When TiPtAuCu intermetallic in #119 is calculated with MGGAC (remark: doubtful: the average over energy may be far from the value at the Fermi level itself, and can even change the other way), the density of electronic states g(E) within roughly 0.2 eV on either side of the Fermi level is 0.694 states/eV per atom.
We ran SevenNet-0 (machine-learned potential) on Ag4Hg2Sn2SOTe6 in #8 and found that its V/N is 31.3 Å3/atom.
We ran HISS on Ru2NiCu5 intermetallic in #156 and found that its density of electronic states g(E) within roughly 0.2 eV on either side of the Fermi level is 0.493 states/eV per atom.
We ran r²SCAN+D4 on Cu substituting for Cd (site 4 of 4) in Cd2HgS3 in Cm (1 in 12) (remark: doubtful: the moment doesn't fit the electron count, so bands are partly filled on this k-mesh) and found that its calculated width of the largest electronic gap close to E_F is 0.708 eV and its calculated E_gap (HOMO-LUMO) is 0.000 eV.
We ran DFT-r2SCAN on a neutral Pt vacancy (next to 8 Pt and 4 Rh) in Rh3Pt5 in C2 (32-atom cell) and found that its density of electronic states g(E) within roughly 0.4 eV on either side of the Fermi level is 1.498 states/eV per atom.
We ran DFT-r2SCAN on the (110) facet of AgInSn2 intermetallic in #123 (thickness t = 4.7 Å) and found that its γ_surf is 0.45 J m⁻².
We ran HSE03 on the magnesium aluminum niobium carbide MgAl2Nb6C3 in #8 and found that its density of electronic states g(E) within roughly 0.4 eV on either side of the Fermi level is 0.327 states/eV per atom and its energy of mixing ΔE_mix (reference states: MgNb2C and AlNb2C, both in space group R3m) is -2.092 meV atom⁻¹.
When a nitrogen dopant on an oxygen site (site 5 of 7) in SrV2P4O14 in #2 (1 out of 28) is calculated with DFT-PBEsol, the calculated width of the largest electronic gap close to E_F is 1.805 eV and the calculated E_gap (HOMO-LUMO) is 0.021 eV.